1. near-interface oxygen vacancy in a-HfO₂/a-Al₂O₃, 0.9 Å into the amorphous HfO2 from interface 1, at a site bonded to 1 Al + 2 Hf: TASK (remark: one site in one model; a metastable level in HSE06; the defect moves or rebonds away from this site; a nearby site is lower; a lower state of another sort isn't counted; not converged with the cell's size; a lower structure may be missing; the same calculation in HSE06 missed its lab check) trap energy E_T − E_V for the +2/+1 transition, with respect to the a-HfO₂ valence band 4.73 eV